Within HSE06, As substituting for Ge (site 4 of 5) in SnGe5 (space group P63mc) (1 in 40) is found to have a theoretical E_LUMO − E_HOMO of 0.000 eV. Within HSE06+D3, SnPt3S2Se6 (space group Pm) is found to have a theoretical smallest valence-to-conduction band gap at the same k-point of 1.346 eV. A neutral vacancy on the cesium sublattice (site 1 of 3) in ordered Cs1.5Rb0.5Te (space group P-4m2) (24-atom supercell, elemental reference states) was studied in HSE06 (remark: doubtful: it includes the strain energy of another functional's geometry), where its formation energy E_f equals 2.86 eV. Mn1 Ta2 (001) (space group I4/mmm) (14.5 Å thin film) was studied in r²SCAN, where its DOS within ~0.2 eV of E_F equals 0.665 states/eV per atom. Within HSE06, Cl6 Pd1 Tl2 (110) (space group Fm-3m) (13.7 Å thin film) is found to have a theoretical smallest valence-to-conduction band gap at the same k-point of 2.372 eV. A neutral hydrogen interstitial in Al4 Ta1 Ti1 (space group Cmcm) (calculated in a cell of 36 atoms) was studied in r²SCAN, where its DOS within ~0.4 eV of E_F equals 0.415 states/eV per atom. A manganese-for-vanadium substitution in O4 V2 Zn1 (space group I41/amd) (1 out of 8) was studied in vdW-DF2, where its ΔE_sub equals 1.68 eV. A two-dimensional crystal of Br1 Ca1 O1 (space group C2/m) (1L nanosheet) was studied in r²SCAN+D3(BJ), where its theoretical E_gap equals 3.39 eV. Within SCAN+rVV10, Mo3Co5 (space group Cmmm) is found to have a DOS within ~0.4 eV of E_F of 0.937 states/eV per atom. Within PBEsol, Be1 H2 (110) (space group I-42d) (8.3 Å thin film) is found to have an EA of 3.87 eV. S4 Sc5 Si1 (110) (space group I4/m) (5.8 Å thin film) was studied in r²SCAN, where its mean nearest-neighbour (NN) spacing equals 2.525 Å, its film thickness t from the outermost nuclear positions equals 4.881 Å and its minimum interatomic distance equals 2.449 Å. Co2 Ge2 Ni1 (11-20) (space group P-6m2) (3.9 Å thin film) was studied in r²SCAN (remark: not the ground state; doubtful), where its spin polarization near E_F equals -4.91 %. Within HSE06, a chlorine-for-boron substitution in B2 Nb3 Ru5 (space group P4/mbm) (1 out of 8) is found to have a DOS within ~0.4 eV of E_F of 0.201 states/eV per atom. Within HISS, a (0001)-cut slab of Ba1 Mo3 Te3 (ca. 11 Å thick) (remark: doubtful: this k-mesh is coarse for a metal) is found to have a workfunction of 3.23 eV. Within HSE06, a sulfur-for-arsenic substitution (site 1 of 2) in ordered In0.2Al0.8As0.4Sb0.6 (space group R3m) (doped with 25% sulfur) is found to have a theoretical E_LUMO − E_HOMO of 0.000 eV. orthorhombic perovskite YbVO3 (001) (7.8 Å thin film) was studied in r²SCAN (remark: doubtful: it includes the strain energy of another functional's geometry), where its γ_surf equals 1.42 J m-2. Ba1 Pt1 Sr1 (110) (space group F-43m) (5.3 Å thin film) was studied in r²SCAN+SOC, where its workfunction equals 2.40 eV. A neutral vacancy on the sulfur sublattice (site 2 of 4) in As1 Au1 S4 (space group P-1) (calculated in a cell of 36 atoms) was studied in r²SCAN+D3(BJ), where its average outward displacement of the defect's nearest neighbors equals -0.089 Å and its maximum host-atom displacement Δr_max equals 0.458 Å. Within r²SCAN, the (110) surface of Bi2Ti2O7 (space group C2/m) (11.2 Å film) is found to have a γ_surf of 0.52 J m-2. Within optPBE-vdW, an arsenic-for-selenium substitution (next to 1 Cd and 3 Mg) in ordered Mg0.4Cd0.6S0.2Se0.8 (space group Imm2) (1 out of 12) is found to have a theoretical maximum gap around the Fermi energy of 0.789 eV and a theoretical E_LUMO − E_HOMO of 0.100 eV. A neutral zirconium interstitial in In1 N1 Zr4 (space group P2/m) (24-atom supercell, elemental reference states) was studied in PBEsol, where its formation energy E_f equals 4.73 eV. O4 Sr2 Tc1 (001) (space group I4/mmm) (19.2 Å thin film) was studied in PBEsol, where its workfunction equals 2.05 eV. Within HSE06, a neutral vacancy on the platinum sublattice (next to 5 S and 1 Te) in a sheet of Pt3 S5 Te1 (calculated in a cell of 27 atoms) is found to have a thickness excluding van der Waals radii of 2.959 Å, an average outward displacement of the defect's nearest neighbors of -0.285 Å and a maximum host-atom displacement Δr_max of 2.205 Å. A two-dimensional crystal of I2 Mg2 Se1 (space group P-3m1) (3L) was studied in optB86b-vdW, where its EA equals 3.74 eV.